First-principles data

When tetragonal La₂MgPt₂ (P4/mbm, no. 127) is calculated with r2SCAN, the wavelength at the reflectance minimum is 540 nm and the reflectance at the local minimum of the reflection spectrum is 40 %.
When Ti2PdPt2 (P4/mbm) is calculated with r2SCAN, the wavelength at the reflectance minimum is 460 nm and the reflectance at the local minimum of the reflection spectrum is 48 %.
When monoclinic Ca₂Mg₃Ni₂ (C2/m, no. 12) is calculated with r2SCAN, the wavelength at the reflectance minimum is 560 nm and the reflectance at the local minimum of the reflection spectrum is 60 %.
When cubic ScZr₃N (Pm-3m, no. 221) is calculated with r2SCAN, the wavelength at the reflectance minimum is 540 nm and the reflectance at the local minimum of the reflection spectrum is 43 %.
When C14 ScFe₂ is calculated with r2SCAN, the wavelength at the reflectance minimum is 400 nm and the reflectance at the local minimum of the reflection spectrum is 48 %.
We ran r2SCAN on cubic Mn₂PtZn (F-43m, no. 216) and found that its wavelength at the reflectance minimum is 450 nm and its reflectance at the local minimum of the reflection spectrum is 40 %.
We ran r2SCAN on hexagonal Y₃Rh₂In₄ (P-6, no. 174) and found that its wavelength at the reflectance minimum is 410 nm and its reflectance at the local minimum of the reflection spectrum is 45 %.
When tetragonal LaMg₈Cu₄ (I4/mmm, no. 139) is calculated with r2SCAN, the wavelength at the reflectance minimum is 430 nm and the reflectance at the local minimum of the reflection spectrum is 57 %.
When BaOsH9 (P63/mmc) is calculated with r2SCAN, the wavelength at the reflectance minimum is 410 nm and the reflectance at the local minimum of the reflection spectrum is 5 %.
We ran r2SCAN on Sr3NiC4 (C2/m) and found that its wavelength at the reflectance minimum is 550 nm and its reflectance at the local minimum of the reflection spectrum is 24 %.
When La2Ir2In (C2/c) is calculated with r2SCAN, the wavelength at the reflectance minimum is 480 nm and the reflectance at the local minimum of the reflection spectrum is 47 %.
We ran r²SCAN+rVV10 on La2Pt2Bi (P4/mbm) and found that its wavelength at the reflectance minimum is 560 nm and its reflectance at the local minimum of the reflection spectrum is 45 %.